Simulation summary

HSE06 run on ordered Sc₂S₀.₅Te₂.₅ (C2/m) finished: heat of formation = -1.47 eV atom⁻¹
RS-DDH run on NO₂ (P1̄) finished: theoretical minimum direct band gap = 6.670 eV
PET-OMat-S (machine-learned potential) run on Mo₂NiSi₂ (C2/m), ε_[001] = +1%, uniaxial finished: average volume per atom = 13.5 Å³ per atom
TASK run on SnGeCSi₅ (P222) finished: DOS within ~0.2 eV of EF = 0.063 states/eV per atom
AM05 run on Ba₂CN₂H₂ (P3̄m1) finished: hole effective mass (harmonic mean over directions) = 1.244 m_e, arithmetic mean of the Voigt and Reuss shear moduli = 8.57 GPa, Young's modulus (Voigt–Reuss–Hill average) = 24.02 GPa, C11 = 65.47 GPa, C12 = 26.78 GPa
B3LYP run on Ni2In-type SrF2 (P63/mmc) finished: theoretical minimum direct band gap = 8.438 eV, optical transition energy (median) = 16.06 eV
SevenNet-l3i5 (machine-learned potential) run on HgCd₅S₃Se₃ (P3m1) (remark: without LO-TO splitting) finished: highest Γ-point phonon frequency = 258 cm-1
optB88-vdW run on MoCu (Pm-3m) finished: DOS within ~0.2 eV of EF = 1.149 states/eV per atom, average Fermi velocity = 4.484 10⁵ m/s
r²SCAN run on Hg₂Cd₅Te₇ (R3m) finished: average volume per atom = 35.4 Å³ per atom
HSE06+D3 run on Ge₂H₈N₂ (P2₁/c) finished: density = 2.208 g/cm³, mean distance to the closest neighbouring atom = 1.273 Å, unit cell dimension a = 5.479 Å, lattice constant b = 6.219 Å, c = 8.799 Å, ∠(a, c) of the conventional cell = 114.5 deg
LDA run on NiAs-type MgTe (P6₃/mmc) finished: theoretical E_gap = 0.75 eV [observed: MgTe (phase not stated): band gap = 3.49 eV]
AM05 run on TiZr₄LuGe₄ (P4/m) finished: heat of formation = -0.83 eV atom⁻¹
PBEsol run on MoZr₂Ge₂Si₄ (C222) finished: average volume per atom = 15.6 Å³ per atom
TASK run on La4Ru4AlGa (C2), +1.2% biaxial strain in the (100) plane finished: DOS within ~0.2 eV of EF = 0.383 states/eV per atom
PBEsol run on AlGaPAs (Pmm2), biaxial ε∥ = +0.75%, (100) plane finished: average volume per atom = 21.7 Å³ per atom
HSE06 run on K2SI3Br3 (Fmm2), +2.4% biaxial strain in the (001) plane finished: unit cell dimension a = 10.98 Å, lattice constant b = 11.25 Å, c = 10.67 Å, density = 3.681 g/cm³, mean distance to the closest neighbouring atom = 2.853 Å, shortest center-to-vertex distance in the I coordination polyhedron = 2.649 Å
PBEsol run on In₉AgNi₅ (P31m), biaxial ε∥ = +2%, (0001) plane finished: DOS within ~0.4 eV of EF = 0.330 states/eV per atom, ⟨σ∥⟩ (tension positive) = 3.468 GPa
SevenNet-0 (machine-learned potential) run on GaLaH₄F₂ (I4/mmm) finished: arithmetic mean of the Voigt and Reuss shear moduli = 13.71 GPa, Young's modulus (Voigt–Reuss–Hill average) = 34.34 GPa, C11 = 33.76 GPa, C12 = 22.33 GPa, C13 = -5.92 GPa, C33 = 134.8 GPa
PET-OMAD-S (machine-learned potential) run on Cd₂Cu₂Ba₂Te₅ (P1) finished: average volume per atom = 30.5 Å³ per atom
DD-RSH-CAM run on Ag₂LiCl₃ (Cmcm) finished: theoretical E_gap = 3.95 eV
PET-OMat-S (machine-learned potential) run on Co₃Ta (P6₃/mmc) finished: relative energy vs. the R3̄m polymorph = 1.10 meV/atom
rVV10 run on C₁₄H₁₄N₄S₆ (P1̄) finished: heat of formation = -0.07 eV atom⁻¹
r²SCAN run on FeK₂Se₂O₆ (R3̄m) finished: largest single-site spin moment (m_max) = 3.589 Bohr magnetons
SevenNet-0 (machine-learned potential) run on Ca2RhAlO6 (C2/m) finished: lowest zone-center optical phonon frequency (negative if imaginary) = 78.11 cm-1